DFT results

the gas-phase oxidative addition Ir(CH2CHCH2)(CO)2 + NH3 → IrH(CH2CHCH2)(NH2)(CO)2 was studied in ωB97X-D3(BJ) (remark: a species has a lower, rearranged form), where its Δ$_r$S(298 K, 1 bar) equals -154.2 J/(mol K) and its vibrational zero-point term in Δ$_r$H equals 5.4 kJ mol⁻¹.
Within ωB97X-D3(BJ), the reaction of ReF$_6$ with SiH$_4$ to form Re(SiH$_3$)F$_5$ and HF in the gas phase is found to have a Δ$_r$S(298 K, 1 bar) of 20.9 J/(mol K) and a vibrational zero-point term in Δ$_r$H of 5.6 kJ mol⁻¹.
the gas-phase protolysis Cu(acac)2 + N2H4 → Cu(NH2NH)(acac) + Hacac (Hacac: acetylacetone (enol), acac: acetylacetonate) was studied in ωB97X-D3(BJ), where its Δ$_r$S(298 K, 1 bar) equals 45.8 J/(mol K) and its vibrational zero-point term in Δ$_r$H equals -4.0 kJ mol⁻¹.
the gas-phase reaction SiCl(CH3)3 + SiH(OSiH3)3 → Si(CH3)3(Si(OSiH3)3) + HCl (second reactant: a molecular model of a hydride; surface modeled: silica) was studied in ωB97X-D3(BJ), where its Δ$_r$S(298 K, 1 bar) equals -15.6 J/(mol K) and its vibrational zero-point term in Δ$_r$H equals -7.7 kJ mol⁻¹.
the abstraction reaction SiH$_2$I$_2$ + OH → SiHI$_2$ + H$_2$O in the gas phase was studied in ωB97X-D3(BJ), where its Δ$_r$S(298 K, 1 bar) equals 14.4 J/(mol K) and its vibrational zero-point term in Δ$_r$H equals 9.3 kJ mol⁻¹.
the gas-phase reaction HfI4 + cyclo[NHSiH2NHSiH2] → Hf(NHSiH2NHSiH2I)I3 (second reactant: a molecular model of a silazane ring of two Si; surface modeled: silicon nitride) was studied in ωB97X-D3(BJ) (remark: the new group bends back onto the metal, which a surface may not allow; a structure keeps a stray imaginary mode), where its Δ$_r$S(298 K, 1 bar) equals -158.8 J/(mol K) and its vibrational zero-point term in Δ$_r$H equals 7.0 kJ mol⁻¹.
Within ωB97X-D3(BJ), the gas-phase ligand exchange Ru(C2H5)Cp(CO)2 + AlH(CH3)2 → RuHCp(CO)2 + Al(C2H5)(CH3)2 is found to have a Δ$_r$S(298 K, 1 bar) of 14.2 J/(mol K) and a vibrational zero-point term in Δ$_r$H of 0.5 kJ mol⁻¹.
the oxidative-addition channel of the gas-phase Ir(acac)(CO)$_2$ + HI reaction leading to IrH(acac)I(CO)$_2$ (acac: acetylacetonate) was studied in ωB97X-D3(BJ) (remark: the path may end in a higher isomer of the product), where its Δ$_r$S(298 K, 1 bar) equals -152.8 J/(mol K) and its vibrational zero-point term in Δ$_r$H equals 12.0 kJ mol⁻¹.
the gas-phase reaction HCl + cyclo[NHSiH2NHSiH2] → NH2SiH2NHSiH2Cl (second reactant: a molecular model of a silazane ring of two Si; surface modeled: silicon nitride) was studied in ωB97X-D3(BJ) (remark: a structure keeps a stray imaginary mode), where its Δ$_r$S(298 K, 1 bar) equals -110.6 J/(mol K) and its vibrational zero-point term in Δ$_r$H equals 15.9 kJ mol⁻¹.
the gas-phase reaction Hf(CH3O)3Cp + C6H5OH → Hf(OC6H5)(CH3O)3 + CpH (second reactant: a molecular model of a phenolic hydroxyl; surface modeled: an oxidised carbon mask, or a resist) was studied in ωB97X-D3(BJ), where its Δ$_r$S(298 K, 1 bar) equals 31.4 J/(mol K) and its vibrational zero-point term in Δ$_r$H equals -5.9 kJ mol⁻¹.
the reaction of SiHCl$_3$ with SiH$_4$ to form SiH$_3$SiHCl$_2$ and HCl in the gas phase was studied in ωB97X-D3(BJ), where its Δ$_r$S(298 K, 1 bar) equals 20.5 J/(mol K) and its vibrational zero-point term in Δ$_r$H equals -3.5 kJ mol⁻¹.
Within ωB97X-D3(BJ), the gas-phase reaction MoO2Br2 + Si(OSiH3)3 → MoOBr2 + Si(O)(OSiH3)3 (second reactant: a molecular model of an E′ centre, which is a threefold Si with an unpaired electron; surface modeled: silica) (remark: the pair has a much lower bound form, so the molecule may stay on the site instead) is found to have a Δ$_r$S(298 K, 1 bar) of 26.5 J/(mol K) and a vibrational zero-point term in Δ$_r$H of -1.3 kJ mol⁻¹.